{"formula": "high quartz (SiO2)", "xc": "DFT (PBE)", "remark": "doubtful: it includes the strain energy of another functional's geometry", "energy relative to the C2221 phase [meV atom⁻¹]": 9.06}
{"formula": "NbWMo2S8", "sg": "P3m1", "case": "+1.5% uniaxial strain along [1-100]", "xc": "PBE+D3(BJ)", "computed bandgap [eV]": 0.00}